First-principles data

compound; symmetry; case; functional; remark; result
alpha-quartz SiO2; P3221; Be on Si's site, charge -1, spin 1/2, about C1 symmetry, nucleus: Si with 4 O at 1.61 to 1.63 Å, 3.51 Å from the atom with the most spin; HSE06; the isotropic part lacks core polarization; "isotropic hyperfine interaction with the ²⁹Si nucleus 15.4 MHz; anisotropic ²⁹Si hyperfine constant b (A∥ = a + 2b) -1.80 MHz"
ScF3(100) at its fivefold site; -; reaction Sc(OCH3)* + F* + Si(CH3)3(OCH3)(g) → Sc(OCH3)2* + SiF(CH3)3(g) at a top Sc atom (originally bonded to 5 F), 1.62 nm² cell; ωB97M-V//r²SCAN+rVV10; not checked against measurements; reaction energy ΔE for taking up the ligand 0.05 eV
glassy InGaZnO₄; -; "O atom (bonded to 2 In and 1 Ga; 3.80 Å from the defect) at an O vacancy holding two H (charge +2; as one H on metal and a hydroxyl; the missing O was bonded to 3 In and 1 Zn; nearest metals In at 1.8 Å, Zn at 2.0 Å, In at 2.4 Å, In at 2.6 Å and Ga at 3.5 Å)"; r2SCAN; "not checked against measurements; a learned potential made the glass; includes a lasting rearrangement of the glass; without the cell's charged background, about 0.2 eV higher per unit of positive charge; with the core hole its sign may differ"; "O 1s BE shift (initial state only) vs. mean O BE of the defect-free film -0.38 eV; O 1s binding energy shift in the initial-state approximation, relative to the same atom without the defect -0.05 eV"
Ga_Ir in the outermost atomic layer of Ir(111); -; -; rev-vdW-DF2; this method missed its lab check on pure metals; "formation energy of substitutional Ga at the Ir site relative to GaH₃(g) − 3/2 H₂(g) and Ir(s) -2.73 eV; segregation energy E_seg with respect to the same type of site at a depth of 4.4 Å (negative if this site is favoured) -1.13 eV"